Task: estimate the r²SCAN+rVV10 result for BaAsSe3 (P21/c).
Answer: V/N 29 Å³ per atom

Task: estimate the r²SCAN+rVV10 result for Sr₂Pb₂Ti₃O₁₀ (Fmm2).
Answer: V/N 13 Å³ per atom

Task: estimate the r²SCAN result for BaPb₂Tm₆S₁₂ (P6̄).
Answer: V/N 24 Å³ per atom

Task: estimate the r²SCAN result for LaAgSi (P6̄2m).
Answer: V/N 23 Å³ per atom